O/Al(110) at a coverage of 4.4 atoms/nm², recoil ejection of AlO from the surface, AlO kicked as a unit along the outward surface normal, shared ligands included, bound by 1 Al-Al, 3 Al-O and 1 O-Al bonds, Al 0.94 Å below the topmost atom, 0.90 nm² supercell, T = 0 K by r²SCAN → mean Bader charge on the bonded Al neighbors before the kick 1.16 e, mean Bader charge on the bonded O neighbors before the kick -1.72 e